compound & method & remark & result \\
\hline
gas-phase reaction AsCl2(NEtMe) → AsCl2 + NEtMe & CCSD(T)//PBE0-D3(BJ) & not checked against measurements & bond dissociation enthalpy at 298 K 254.9 kJ/mol \\
gas-phase reaction Pt(PMe3)2 → Pt(PMe3) + PMe3 & PBE0-D3(BJ) & not checked against measurements & bond dissociation enthalpy at 298 K 221.4 kJ/mol; reaction entropy at 298 K and 1 bar 164 J/(mol K) \\
the gas-phase reaction RhCp(CO)(PH3) → RhCp(CO) + PH3 & r2SCAN-D4//PBE0-D3(BJ) & not checked against measurements; the program warned about an electronic state; a ground state's spin is unsure & bond dissociation enthalpy at 298 K 207.1 kJ/mol \\
the gas-phase reaction B(vinyl)3 → B(vinyl)2 + vinyl & ωB97M(2)//PBE0-D3(BJ) & not checked against measurements & bond dissociation enthalpy at 298 K 465.2 kJ/mol \\